Calculated properties

| Crystal | Case | Theory | Remark | Common logarithm of an upper bound on the high-pressure-limit rate constant in s⁻¹ at 200 °C | Common logarithm of an upper bound on the high-pressure-limit rate constant in s⁻¹ at 300 °C | Common logarithm of an upper bound on the high-pressure-limit rate constant in s⁻¹ at 400 °C |
|---|---|---|---|---|---|---|
| gas-phase reaction TiCp2(NEtMe)2 → TiCp2(NEtMe) + NEtMe | - | a collision-limit estimate on ωB97M-V//PBE0-D3(BJ) | not checked against measurements | 3.6 | 6.6 | 8.8 |
| gas-phase reaction In(NMe2)2(OiPr) → In(NMe2)(OiPr) + NMe2 | - | a collision-limit estimate on ωB97M-V//PBE0-D3(BJ) | not checked against measurements | -5.3 | -0.9 | 2.2 |
| gas-phase reaction MoOBr4 → MoOBr3 + Br | - | a collision-limit estimate on ωB97M(2)//PBE0-D3(BJ) | not checked against measurements | 2.6 | 5.2 | 7.0 |
| gas-phase reaction Ir(Me-amd)(chd) → Ir(chd) + Me-amd | Me-amd: N,N'-dimethylacetamidinato, chd: 1,3-cyclohexadiene | a collision-limit estimate on r2SCAN-D4//PBE0-D3(BJ) | not checked against measurements | -29.4 | -20.6 | -14.5 |
| the gas-phase reaction Ga(triaz)3 → Ga(triaz)2 + triaz | triaz: 1,3-diisopropyltriazenido | a collision-limit estimate on ωB97M(2)//PBE0-D3(BJ) | not checked against measurements | -18.2 | -11.1 | -6.1 |
| gas-phase reaction MgCl(NCO) → MgCl + NCO | - | a collision-limit estimate on CCSD(T)//PBE0-D3(BJ) | not checked against measurements | -32.5 | -23.6 | -17.4 |
| gas-phase reaction SbCl2(OMe) → SbCl2 + OMe | - | a collision-limit estimate on ωB97M-V//PBE0-D3(BJ) | not checked against measurements | -14.2 | -8.4 | -4.4 |
| gas-phase reaction Ru(C6H6)(C4H6) → Ru(C4H6) + C6H6 | C4H6: butadiene | a collision-limit estimate on CCSD(T)//PBE0-D3(BJ) | not checked against measurements | -17.4 | -11.1 | -6.7 |
| gas-phase reaction InH2Cl → InHCl + H | - | a collision-limit estimate on r2SCAN-D4//PBE0-D3(BJ) | not checked against measurements | -13.7 | -8.4 | -4.7 |
| the gas-phase reaction ReCp(C2H4)(CO)2 → ReCp(CO)2 + C2H4 | - | a collision-limit estimate on ωB97M(2)//PBE0-D3(BJ) | not checked against measurements | -6.7 | -2.3 | 0.7 |
| gas-phase reaction [GaBr3]2 → 2 GaBr3 | - | a collision-limit estimate on PBE0-D3(BJ) | not checked against measurements | 8.9 | 10.7 | 11.9 |
| gas-phase reaction WF5(OiPr) → WF5 + OiPr | - | a collision-limit estimate on r2SCAN-D4//PBE0-D3(BJ) | not checked against measurements | -24.6 | -16.8 | -11.3 |